a (10-12) grain boundary in Ru with O in hole 2 and S for its tight atom, in a 2-fold cell / PET-MAD (a learned potential) / GB segregation energy E_seg per defect -0.826 eV / grain boundary energy -0.0316 J/m2 / grain boundary expansion 0.616 angstrom
Σ7(123) grain boundary in Mo with C in hole 1 and C in hole 3 and S for its roomy atom / PET-MAD (a learned potential) / GB segregation energy E_seg per defect -1.52 eV / grain boundary expansion 1.15 angstrom
zinc (0001) surface with adsorbed O atoms / r2SCAN (our DFT code, four layers) / adsorption energy ΔE_O at θ = 1/4 ML -1.87 eV / oxygen adsorption energy for the coverage step from 1/4 to 1/2 ML -1.52 eV / differential O adsorption energy from 1/2 to 1 ML 1.25 eV / work function change at 1/4 ML 1.4 eV / out-of-plane O vibration frequency at 1/4 monolayer 432 cm-1
oxygen adsorbed on a single atomic layer of osmium on platinum (111) subjected to +8.95% strain / the mean of r2SCAN and BEEF-vdW / adsorption energy ΔE_O at θ = 1/4 ML -3.41 eV / oxygen adsorption energy for the coverage step from 1/4 to 1/2 ML -3.89 eV / differential O adsorption energy from 1/2 to 1 ML -1.36 eV / out-of-plane O vibration frequency at 1/4 monolayer 361 cm-1 / energy of surface–subsurface layer interchange in the presence of chemisorbed O 0.26 eV/atom
Ru (10-11) grain boundary with O at interstitial sites 1 and 3 in a 2-fold supercell / PET-MAD (a learned potential) / GB segregation energy E_seg per defect -0.272 eV / grain boundary energy 0.0684 J/m2 / grain boundary expansion 0.602 angstrom
elementary B diffusion step along Si(+1)–O–Si(+4) at crossing 34 (164° Si–O–Si angle) of the +0.7%-strained model A Si(110)–SiO2 boundary / PET-MAD (a learned potential) / ΔEf referenced to the same atom in the Si crystal 1.30 eV / ΔE of the hop 0.999 eV
S-doped Ru (10-15) GB (interstitial site 2) / DFT (r2SCAN) / GB segregation energy E_seg per defect -2.06 eV / grain boundary energy 0.903 J/m2 / grain boundary expansion 0.494 angstrom / area-specific resistance (ASR) 0.8472 fΩ m²
Σ5 (310) coincidence site lattice (CSL) boundary in Cu / DFT (r2SCAN) / grain boundary energy 0.969 J/m2 / grain boundary expansion 0.283 angstrom / area-specific resistance (ASR) 0.1512 fΩ m²
B for Si in plane 4 (site 1, with 2 Ge and 2 Si as neighbours) at a contact of amorphous Ti0.50(Si,Ge)0.50 on Si0.5Ge0.5, sample 14 / r2SCAN (VASP, relaxed) / energy of segregation from the bulk -0.274 eV / electron barrier height shift 0.675 eV / added volume ΔV from the dopant -11.3 Å³
vanadium (110) surface with adsorbed O atoms / r2SCAN (our DFT code, four layers) / adsorption energy ΔE_O at θ = 1/4 ML -5.44 eV / work function change at 1/4 ML -0.28 eV
oxygen on Ni(111) at +2% strain / RPA (GPAW) / adsorption energy ΔE_O at θ = 1/4 ML -1.94 eV / oxygen adsorption energy for the coverage step from 1/4 to 1/2 ML -1.10 eV
a Σ9(114) grain boundary in Mo with S in hole 1, in a 2-fold cell / PET-MAD (a learned potential, grain ang: 16, relaxed ang: 12) / GB segregation energy E_seg per defect -2.39 eV / grain boundary expansion 0.472 angstrom
amorphous Ti0.50Si0.50 contact on Si (sample 17) with C at void site 3 of the film, next to 3 Ti and 3 Si atoms / r2SCAN (VASP, relaxed) / energy of segregation from the bulk -0.885 eV / electron barrier height shift 0.00783 eV / added volume ΔV from the dopant 0.211 Å³
Sb_Si at the a-Ti0.50(Si,Ge)0.50/Si0.5Ge0.5 interface (wide sample 7, layer 2, site 2, nearest neighbors: 2 Ge, 2 Si) / r2SCAN (VASP, relaxed) / energy of segregation from the bulk -0.812 eV / electron barrier height shift -0.139 eV / added volume ΔV from the dopant 9.35 Å³
I hopping along S(for O)-Ge(for Si⁴⁺)-O in amorphous SiO2, model A (around 116: Si-O-Si 154° and 141°) / PET-MAD (a learned potential) / ΔEf referenced to the same atom in the Si crystal -0.00819 eV / migration barrier 0.44 eV
Si diffusion via the O–Si⁴⁺–O path around site 33 in a-SiO2 model C (∠Si–O–Si = 126°, 155°) / PET-MAD (a learned potential) / ΔE of the hop 0.649 eV / migration barrier 1.42 eV